Simulation summary

[PET-MAD-S 1.6 (machine-learned potential)] Au4Sr2Ba2AsP3 in C2, #5: shear modulus (Hill average) = 31.92 GPa, Young's modulus (Hill average) = 81.86 GPa, highest zone-centre vibration of the computed cell = 347.2 cm⁻¹, energy of mixing from BaSrAu2P2 and BaSrAu2As2 in the I-4m2 structure = 3.492 meV/atom, Poisson's ratio (Hill average) = 0.282, longitudinal speed of sound in a polycrystal = 3.677 km/s
[r2SCAN+rVV10] Sc2ZnVO6 in P1, F substituting for O (site 3 of 6), 1 in 18 (remark: doubtful: it includes the strain energy of another functional's geometry): substitution energy = -0.62 eV
[PBEsol+DMFT] AuRhFe2, slab model of the (100) surface, ~8 Å thick ({110} of the parent tetragonal lattice): largest lasting moment of a d shell in the paramagnet = 2.811 μB, largest instantaneous moment of a d shell = 2.944 μB
[rev-vdW-DF2] Cd4Hg3Se2Te5 in P1, neutral Te vacancy (site 5 of 5), 28-atom cell, from the pure elements: formation energy = 1.45 eV
[r2SCAN+D3(BJ)-ATM] SnVO4 in I41md, #109: volume = 10.9 Å³ per atom
[DFT (r2SCAN)] PdPtZrSc (110) in F-43m, #216, film thickness 7.0 Å: density of states within about 0.2 eV of the Fermi level = 0.600 states/eV per atom
[hybrid DFT (HSE06)] Ag2CaGeF8 (010) in Cmmm, #65, film thickness 7.6 Å: mean distance to the nearest neighbour = 1.984 Å, distance between the film's outermost nuclei = 6.553 Å, shortest distance between two atoms = 1.799 Å
[DFT (PBEsol)] Fe6CoGe in R-3m, Al substituting for Fe (next to 3 Co, 10 Fe and 1 Ge), 1 in 24: substitution energy = -0.69 eV
[hybrid DFT (HSE06)] AuMn2N in R-3m, #166 (remark: doubtful: it includes the strain energy of another functional's geometry): formation energy = 0.12 eV per atom
[DFT (r2SCAN)] InAuHf in Cmcm, #63: formation energy = -0.38 eV per atom
[hybrid DFT (HSE06)] ZnRu6Si5 in C2/m, #12, point defect Pb_Si (site 1 of 3), 1 of 10 replaced: density of states within about 0.4 eV of the Fermi level = 0.184 states/eV per atom
[DFT (r2SCAN)] NiCs2Cl5 in I4mm, #107: magnetic moment = 0.12 μB per atom
[DFT (PBEsol)] Ta2BP in P63/mmc: density of states within about 0.2 eV of the Fermi level = 0.222 states/eV per atom, shear modulus (Hill average) = 158.5 GPa, Young's modulus (Hill average) = 388.6 GPa, elastic constant C11 = 381.0 GPa, elastic constant C12 = 134.4 GPa, elastic constant C13 = 166.9 GPa
[DFT (PBEsol)] double perovskite Ba2NaO6I (110), film thickness 8.8 Å: computed band gap = 2.09 eV
[DFT (PBEsol)] Ag2Au2La (100) in I4/mmm, #139, film thickness 8.0 Å: surface energy = 1.15 J/m²
[hybrid DFT (HSE06)] ordered Ga0.75Al0.25As in P-4m2, #115, point defect S_As (next to 2 Al and 2 Ga), 1 of 16 replaced (remark: doubtful: it includes the strain energy of another functional's geometry): substitution energy = 0.73 eV
[DFT (r2SCAN)] MnMgSi in P4/nmm, #129, neutral point defect Vac_Si, cell size N_atoms = 24: density of states within about 0.4 eV of the Fermi level = 0.525 states/eV per atom, spin polarisation near the Fermi level = -12.31 %, net spin moment of the cell = 23.17 μB, largest spin moment on one atom = 3.188 μB
[DFT (PBEsol)] RuBa2NaO6 in Fm-3m, #225: elastic constant C44 = 40.95 GPa, largest spin moment on one atom = 0.217 μB, Poisson's ratio (Hill average) = 0.280, longitudinal speed of sound in a polycrystal = 5.123 km/s, transverse speed of sound in a polycrystal = 2.832 km/s, elastic Debye temperature = 392.5 K
[DFT (PBEsol)] Zr3NbC2N2 in P-6m2, (11-20) surface, 7.9 Å film: density of states within about 0.2 eV of the Fermi level = 0.504 states/eV per atom
[DFT (PBEsol)] AgAuPdSc in I-4m2, #119, neutral point defect Ag_Sc, 32-atom supercell, elemental reference states: formation energy = 2.14 eV
[DFT (PBEsol)] Cu3Au-type InNi3: density of states within about 0.4 eV of the Fermi level = 1.142 states/eV per atom, spin polarisation near the Fermi level = -27.87 %, largest spin moment on one atom = 0.247 μB
[DFT (r2SCAN)] Y2SiS (001) in I41/amd, #141, film thickness 11.3 Å: work function = 3.82 eV
[r2SCAN+SOC] Cu4BaP2 in C2/m, #12, point defect As_P, 1 of 10 replaced: density of states within about 0.4 eV of the Fermi level = 0.343 states/eV per atom
[DFT (PBEsol)] ε-Fe2N-type tungsten hemicarbide, point defect Se_C (site 1 of 2), 1 of 9 replaced: substitution energy = 5.05 eV